First-principles data

According to DFT-HSE06, the (100) NbNiAs surface in Pnma, orthorhombic (6.2 Å film) has a work function of 4.9 eV. According to DFT-HSE06, the (100) RbNaO surface in P4/nmm, tetragonal (10.1 Å film) has an IP of 3.0 eV. At the r²SCAN+rVV10 level, the (11-20) Co2AgAl surface in P-6m2, hexagonal (8.0 Å film) shows an average DOS within approximately ±0.2 eV of the Fermi level of 0.578 states/eV per atom, a spin polarization near the Fermi level of -30.87 % and a largest atomic spin magnetic moment of 1.879 μ_B. According to optPBE-vdW, a calcium-on-yttrium substitution (8-fold site) in LaY3Ag2 in P4/mmm, tetragonal (1 in 12) has an average DOS within approximately ±0.4 eV of the Fermi level of 1.114 states/eV per atom. According to DFT (LDA), a neutral vacancy on the gallium sublattice (next to 1 Ga, 2 S and 1 Te) in a sheet of ordered GaTe0.5S0.5 (32-atom cell, from the pure elements) (remark: doubtful: it includes the strain energy of another functional's geometry) has a formation energy of 1.9 eV. According to DFT-r2SCAN, a ruthenium-on-zirconium substitution (8-fold site) in Mn5Si3-type Zr5Si3 in P6_3/mcm, hexagonal (5% Ru) has a cell parameter a of 7.946 angstrom, a c-axis lattice parameter of 5.526 angstrom, an average of the 8 shortest interatomic distances from the doping site of 2.714 angstrom and a change in average atomic volume of -2.063 %. At the rVV10 level, a 2D form of AgNCO in P2_1/m, monoclinic (2 layers) shows an IP of 7.4 eV. According to DFT-PBEsol, a neutral S vacancy (6-fold site) in CsFe2S3 in C2/m (24-atom cell, from the pure elements) has a formation energy of 2.6 eV.